{"formula": "CuAu-ordered Ga0.5Al0.5N (001)", "case": "outermost layer half a plane of Ga, subsurface N", "xc": "r2SCAN meta-GGA", "occupied surface-state energy relative to the VBM [eV]": 0.39, "surface LUMO depth below the bulk conduction band minimum [eV]": 1.27, "average surface stress (f_xx + f_yy)/2 (positive in tension) [N/m]": -1.9}